[DFT (PBEsol)] NaLi3Cu4O4 [Imm2]: mass density = 4.065 g cm⁻³, average nearest-neighbour interatomic distance = 1.889 Å, cell length a = 4.241 Å, b lattice parameter = 8.457 Å, c-axis length = 8.246 Å, average distance from Li to its 4 nearest neighbors = 2.078 Å